Compound & Symmetry & System & Functional & Work function [eV] \\
\hline
OsO2Cl2 & I4/mmm & sheet, 1 layer & r2SCAN+D3(BJ) & 7.03 \\
ZrWCoSi2 (100) & I-4m2, tetragonal & 5.6-Å-thick slab & BLYP & 3.78 \\
Ti3Co (100) & Imm2, orthorhombic & 7.1-Å-thick slab & GGA-PBEsol & 3.71 \\
Heusler TiCo2Si (110) & - & 4.0-Å-thick slab & PBEsol+SOC & 4.19 \\